m-Hf0.5Zr0.5O2 (110) slab in vacuum (P21/c, 8 cation layers), Hf and Zr in alternate planes, with 1 HCl taken up on each face per 38 Å² cell by one-shot HSE06 on r²SCAN+rVV10 orbitals and geometries (remark: not checked against measurements) => surface energy (mean of both faces, relative to the crystal and free HCl at 0 K) 0.50 J/m², energy relative to the bulk monoclinic (P21/c) phase and free HCl at 0 K 149.1 meV per cation, energy of the crystal that it was cut from relative to the bulk monoclinic (P21/c) phase 0.1 meV per cation, energy change from the bare film (per HCl taken up, negative if favorable) -2.249 eV